Calculated properties

| Compound | Space group | Case | Theory | Result |
|---|---|---|---|---|
| (100) SrCaZnAsP surface | Cmc21, orthorhombic | top layer SrCaZnAsP, then SrCaZnAsP, from the bulk band edges | HSE06 | ionization potential 4.09 eV |
| (100) Co4Al3Si surface | P4/mmm, tetragonal | top layer half a plane of Co, then Al3Si | r2SCAN | moment within spheres of topmost atoms (Co) 1.27 μB |